Crystal  System  Theory  Remark  Onset of the O K-edge absorption (where the cross-section reaches 0.25 Mb) [eV]  Centroid of the O K-edge absorption (over 528 to 548 eV) [eV]  Peak energy of the O K-edge absorption (the only peak) [eV]
amorphous form of InGaZnO4  O atom (neighbours Ga at 1.81 Å (which has 4 O), Ga at 1.85 Å (4 O), Zn at 2.08 Å (4 O)), defect-free, quenched sample 5, 1 eV broadening, energy scale calibrated to ZnO's measured peak  r²SCAN with half a core hole  such values missed their lab check; a learned potential made the glass  532.77  538.89  537.4